We ran r²SCAN+rVV10 shifted to the HSE06 gap on Rb₂NpO₂Cl₄ (C2/m) and found that its refractive index (589 nm, 41° from c) is 1.73, its refractive index for 589 nm light polarised at an angle of 31° to the a-axis is 1.75 and its nb(589 nm) is 1.78.

We ran r²SCAN+rVV10 shifted to the HSE06 gap on Rb₂YNpTe₄ (P2/m) and found that its n(589 nm, E ⊥ ab) is 2.54, its refractive index na at 589 nm is 2.92 and its nb(589 nm) is 3.05.

When Rb3UNp3S8 (R-3m) is calculated with r²SCAN+rVV10 shifted to the HSE06 gap, the ordinary index no at 589 nm (E ⊥ c) is 2.56 and the RI at 589 nm (along c) is 2.14.

We ran r²SCAN+U shifted to the HSE06 gap on CoInGa2O6 (C2/c) and found that its refractive index for 589 nm light polarised at an angle of 20° to the a-axis is 1.99, its n (λ = 589 nm, E at 14° to b) is 2.00 and its refractive index (589 nm, 25° from c) is 2.25.

When Ti₃O₅(SeO₃) (P1) is calculated with r²SCAN shifted to the HSE06 gap, the refractive index for 589 nm light polarised at an angle of 39° to the a-axis is 2.07, the n (λ = 589 nm, E at 17° to b) is 2.25 and the refractive index (589 nm, 32° from c) is 2.28.

When RaSeCl (Immm) is calculated with r²SCAN+rVV10 shifted to the HSE06 gap, the refractive index na at 589 nm is 1.93, the nb(589 nm) is 2.15 and the RI at 589 nm (along c) is 1.91.

When Pd₂SeBr₂ (I4₁/amd) is calculated with r²SCAN+rVV10 shifted to the HSE06 gap, the ordinary index no at 589 nm (E ⊥ c) is 2.74 and the RI at 589 nm (along c) is 4.48.

When K₂Fe₂O(AsO₄)₂ (Pnma) is calculated with r²SCAN+U shifted to the HSE06 gap, the refractive index na at 589 nm is 1.87, the nb(589 nm) is 1.85 and the RI at 589 nm (along c) is 1.80.